First-principles data

r²SCAN+D3(BJ) gives Rb2Na4Ag2SO3 (space group Pm) a mean electronic relative permittivity of 3.430 and a long-wavelength refractive index (mean over directions) of 1.852. PET-OMat-S (machine-learned potential) gives HfZr4VN6 (space group P3m1) (remark: not the ground state) a lowest optical phonon at the zone centre (negative if imaginary) of 79.02 cm⁻¹. WC gives V2MnFe (space group Fm-3m) (remark: doubtful) a density of states within about 0.2 eV of the Fermi level of 1.026 states/eV per atom, a mean Fermi velocity of 2.423 10⁵ m/s, a spin polarisation near the Fermi level of 37.36 % and a largest spin moment on one atom of 1.544 μB. r²SCAN predicts that Mg2Cd3S5 (space group R-3m) (-1% biaxial strain in the (10-10) plane) has a lowest optical phonon at the zone centre (negative if imaginary) of 53.97 cm⁻¹, a mean electronic relative permittivity of 6.420 and a long-wavelength refractive index (mean over directions) of 2.534. GGA-PBEsol predicts that AgScZr2 (space group P4mm) has a phonon-limited resistivity at 300 K of 56.6 μΩ cm. r²SCAN+rVV10 predicts that germanium diiodide (space group R-3m) has a density of 5.051 g/cm³, a mean distance to the nearest neighbour of 3.001 Å, a lattice constant a of 4.221 Å, a lattice constant c of 20.87 Å and a mean distance from the Ge site to its 6 nearest neighbours of 3.001 Å. r²SCAN predicts that CdIn4P4Se (space group R3m) (shear strain of +3.6% between the [1-100] and [11-20] directions) (remark: without LO-TO splitting) has a highest zone-center phonon frequency of 327 cm-1. GGA-PBEsol gives Ge3Si5 (space group R3m) a theoretical smallest direct gap of 0.740 eV. vdW-DF3-opt1 predicts that SrTiPt2Sn (space group I-4m2) has a volume of 21.3 Å³/atom. GGA-PBEsol gives Ag2GaAlO4 (space group P-6m2) a birefringence (extraordinary less ordinary index) of -0.164. r²SCAN+D4 gives Cu3AsSe4 (space group P-43m) a density of states within about 0.4 eV of the Fermi level of 0.419 states/eV per atom. r²SCAN+SOC gives BaLaZn2Si2 (space group C2/m) a density of states within about 0.4 eV of the Fermi level of 0.468 states/eV per atom.